- Mg3Pd5Ag in P6_3/mcm: r2SCAN zz component of the Mg electric-field-gradient tensor in its principal axis system 0.40 ×10²¹ V/m², η_Q(Mg) 0.77, Mg quadrupolar coupling constant C_Q (absolute value) 1.91 MHz, highest Mg NQR frequency 0.526 MHz